| crystal | system | method | remark | result |
|---|---|---|---|---|
| H2O adsorbed on fluorinated bixbyite Y2O3(111), with 9.3 F per nm² | coverage 0.52 per nm², intact | r²SCAN+rVV10 | one of several forms of this termination | surface distortion energy 0.15 eV; deformation energy of the adsorbate 0.02 eV; E_int between the deformed adsorbate and surface -1.05 eV; adsorption energy contribution from nonlocal vdW correlation -0.10 eV; zero-point energy change upon adsorption (ΔZPE) 0.11 eV; highest harmonic wavenumber of the adsorbate 3813 cm^-1 |
| tBuOH adsorbed on a free monolayer of MoS2 | coverage 0.72 per nm², intact | r²SCAN+rVV10 | - | surface distortion energy 0.00 eV; deformation energy of the adsorbate 0.00 eV; E_int between the deformed adsorbate and surface -0.34 eV; adsorption energy contribution from nonlocal vdW correlation -0.25 eV |
| Si5H12 on hydroxylated α-Al2O3(0001) with 15.3 bridging OH per nm² | coverage 0.73 per nm², intact | r²SCAN+rVV10 | - | surface distortion energy 0.01 eV; deformation energy of the adsorbate 0.13 eV; E_int between the deformed adsorbate and surface -0.65 eV; adsorption energy contribution from nonlocal vdW correlation -0.43 eV |
| RuCp2 adsorbed on bare amorphous InGaZnO4 | coverage 0.86 per nm², intact | r²SCAN+rVV10 | one small patch, and a learned potential made the glass; a bond of the surface opens | surface distortion energy 0.83 eV; deformation energy of the adsorbate 0.36 eV; E_int between the deformed adsorbate and surface -2.99 eV; adsorption energy contribution from nonlocal vdW correlation -0.62 eV |
| H2S on 1 ML OH-capped Si(111) (one OH atop each top Si) | coverage 0.87 per nm², intact | r²SCAN+rVV10 | an idealized termination | surface distortion energy 0.10 eV; deformation energy of the adsorbate 0.01 eV; E_int between the deformed adsorbate and surface -0.55 eV; adsorption energy contribution from nonlocal vdW correlation -0.12 eV; zero-point energy change upon adsorption (ΔZPE) 0.07 eV; highest harmonic wavenumber of the adsorbate 2586 cm^-1 |
| AlMe3 adsorbed on β-Si3N4(10-10) with 4.5 NH2 and 4.5 NH per nm² | coverage 0.76 per nm², intact | r²SCAN+rVV10 | - | surface distortion energy 0.39 eV; deformation energy of the adsorbate 0.54 eV; E_int between the deformed adsorbate and surface -2.54 eV; adsorption energy contribution from nonlocal vdW correlation -0.35 eV |
| thiophene adsorbed on amorphous SiO2 with 4.1 F per nm² | coverage 0.69 per nm², intact | r²SCAN+rVV10 | one small patch, and a learned potential made the glass; the surface is metastable, as it has a lower form | surface distortion energy 0.01 eV; deformation energy of the adsorbate 0.00 eV; E_int between the deformed adsorbate and surface -0.51 eV; adsorption energy contribution from nonlocal vdW correlation -0.38 eV |
| SiPh(OMe)3 adsorbed on Mo(110), with half a layer of O in threefold hollows (2×1) | coverage 0.55 per nm², intact | r²SCAN+rVV10 | - | surface distortion energy 0.14 eV; deformation energy of the adsorbate 0.25 eV; E_int between the deformed adsorbate and surface -2.11 eV; adsorption energy contribution from nonlocal vdW correlation -0.87 eV |